Simulation summary

ScAg2In in Fm-3m, cubic was studied in DFT (PBEsol) (remark: without LO-TO splitting), where its ω_max(Γ) equals 201 cm^-1.

Mn6AuGaC2 in P4/mmm, tetragonal (-0.5% (100) biaxial strain) was studied in r2SCAN meta-GGA, where its magnetization M equals 1.84 μ_B/atom.